HgBeS$_2$ (space group P$\bar{4}$m2)
functional: PET-OMAD-S (machine-learned potential)
remark: without LO-TO splitting
highest zone-center phonon: 531 cm⁻¹

ordered Hg$_{0.5}$Cd$_{0.5}$Se (space group R3m)
functional: mBJ
calculated smallest direct gap: 0.787 eV